DFT results

formula & system & method & remark & Bader charge of Ga (average) [e] & Bader charge of Hf (average) [e] & Bader charge of Zr (average) [e] & Bader charge of O (average) [e] \\
\hline
tetragonal P42/nmc Hf0.5Zr0.5O2 with Ga substituting 6.25% of the cation sites and charge-compensating vacancies on 1.56% of the O sites & clamped to the polar phase's (111) plane at +2% biaxial strain, in its own lowest orientation, one quasi-random Hf15Zr15Ga2O63 cell & r2SCAN+rVV10 & the tetragonal cell is distorted, and is tetragonal only on average & 1.99 & 2.72 & 2.70 & -1.35 \\